Within PBEsol on HSE06 geometries, the Sr_Hf–Ti_Hf pair in baddeleyite-type hafnia (charge -1, spin 1/2, about C1 symmetry, nucleus: Sr with 7 O at 2.27 to 2.55 Å, part of the defect, 4.45 Å from the atom with the most spin) (remark: this charge is never the stable one) is found to have a Voronoi atomic spin population ρ of 0.009 electrons.

The Al_Si–Sc_Si pair in 4H-silicon carbide (4H polytype, charge -1, spin 1/2, on the hexagonal site of Si and the quasi-cubic site of Si, about Cs symmetry, nucleus: Si with 4 C at 1.87 to 1.89 Å, 4.5 Å from the atom with the most spin, mean of 2 alike) was studied in PBEsol on HSE06 geometries, where its Voronoi atomic spin population ρ equals 0.009 electrons.